Computed values

At the rev-vdW-DF2 level, SiCl3CH3 adsorbed on the Si-terminated HfSi(210) surface (b < c < a) shows a shortest Cl-Hf distance (adsorbate Cl, surface Hf) of 2.78 Å, a carbon–hydrogen bond length in the adsorbate of 1.10 Å, a carbon–silicon bond length in the adsorbate of 1.84 Å and a longest Si–Cl bond in the adsorbed species of 2.11 Å.
At the r2SCAN+rVV10 level, adsorbed TiCl4 on amorphous HfO2 at an OH coverage of 6.7 groups per nm² (intact molecule, surface coverage 0.84 nm^-2) (remark: one small patch, and a learned potential made the glass; a bond of the surface opens) shows a shortest adsorbate–surface Cl–Hf distance of 2.65 Å, a shortest adsorbate–surface Ti–O distance of 1.71 Å, a minimum H-bond length, surface O-H···Cl (H···acceptor distance) of 2.15 Å and a largest Δr(Ti–Cl) upon adsorption of 0.314 Å.